Simulation summary

HfZrO4 (Pc), Si-vacancy pair (Si(Hf)–V(O)), polar orthorhombic phase, alternating Hf and Zr (001) planes, 0 charge state, 3-fold coordinated O site, C1 symmetry by r2SCAN (remark: the structure may be metastable in r2SCAN) -> average distance between the defect Si atom and 2 neighboring O atoms 1.702 angstrom, total spin moment m_spin 0 μ_B